Computed values

Al₂O₃ layer on the (0001) surface of GaN, Ga atom (bonded to 4 N at 1.93 to 1.96 Å; 1.7 Å into the GaN from the interface at the N face (000-1) of GaN) in a stack / DFT-HSE06 (remark: one small model of the interface; the glass has partly ordered) / intrinsic-atomic-orbital (IAO) charge of Ga (ground state): 0.86 e
Al₂O₃ layer on the (0001) surface of Al₀.₂₅Ga₀.₇₅N, Ga atom (bonded to 3 N at 1.98 to 2.11 Å and 1 Ga at 2.68 Å; 1.8 Å from the defect's centre; 5.9 Å into the Al0.25Ga0.75N from the interface at the Ga face (0001) of Al0.25Ga0.75N) at an N vacancy (charge -1; 6.1 Å into the Al0.25Ga0.75N from the interface at the N face (000-1) of Al0.25Ga0.75N) in a stack / DFT-HSE06 (remark: one small model of the interface; the glass has partly ordered) / intrinsic-atomic-orbital (IAO) charge of Ga (ground state): 0.53 e
amorphous SiO₂ film on a β-Ga₂O₃(010) substrate, Ga atom (bonded to 5 O at 1.77 to 2.02 Å; 0.5 Å into the amorphous SiO2 from the interface) in a stack / DFT-HSE06 (remark: one small model of the interface) / intrinsic-atomic-orbital (IAO) charge of Ga (ground state): 1.18 e
amorphous HfO2 on amorphous InGa3Zn2O8, Ga atom (bonded to 5 O at 1.89 to 2.03 Å; 2.1 Å from the defect's centre; 2.5 Å into the amorphous InGa3Zn2O8 from the interface) at an O vacancy (charge 0; 2.5 Å into the amorphous InGa3Zn2O8 from the interface) in a stack / DFT-HSE06 (remark: one small model of the interface) / intrinsic-atomic-orbital (IAO) charge of Ga (ground state): 0.86 e
Si₃N₄/GaN (polar faces), Ga atom (bonded to 3 N at 1.83 to 1.87 Å; 2.3 Å from the defect's centre; 0.6 Å into the GaN from the interface at the Ga face (0001) of GaN) at an N vacancy (charge +3; 1.4 Å into the GaN from the interface at the Ga face (0001) of GaN) in a stack / DFT-HSE06 (remark: one small model of the interface) / intrinsic-atomic-orbital (IAO) charge of Ga (ground state): 0.87 e
amorphous HfO₂/amorphous In₃GaZn₂O₈ heterostructure, Ga atom (bonded to 3 O at 1.85 to 1.98 Å and 1 Zn at 2.48 Å; 5.2 Å from the defect's centre; 1.1 Å into the amorphous In3GaZn2O8 from the interface) at an O vacancy with added H (charge +1; 0.4 Å into the amorphous HfO2 from the interface) in a stack / DFT-HSE06 (remark: one small model of the interface; atoms move off their sites; the passivant doesn't stay bonded at the defect) / intrinsic-atomic-orbital (IAO) charge of Ga (ground state): 0.31 e
pseudomorphic Al0.5Ga0.5N on GaN(0001), Ga atom (bonded to 4 N at 1.95 to 1.97 Å; 1.0 Å into the GaN from the interface at the Ga face (0001) of GaN) in a stack / DFT-HSE06 (remark: one small model of the interface; the alloy is an ordered stand-in) / intrinsic-atomic-orbital (IAO) charge of Ga (ground state): 0.85 e
amorphous HfO₂/amorphous InGaZn₄O₇ heterostructure, Ga atom (bonded to 4 O at 1.82 to 1.92 Å; 7.0 Å into the amorphous InGaZn4O7 from the interface) in a stack / DFT-HSE06 (remark: one small model of the interface) / intrinsic-atomic-orbital (IAO) charge of Ga (ground state): 0.99 e
Al2O3 on In0.5Ga0.5As(110), Ga atom (bonded to 4 As at 2.48 to 2.49 Å; 9.1 Å into the In0.5Ga0.5As from the interface) in a stack / DFT-HSE06 (remark: one small model of the interface; the alloy is an ordered stand-in) / intrinsic-atomic-orbital (IAO) charge of Ga (ground state): 0.10 e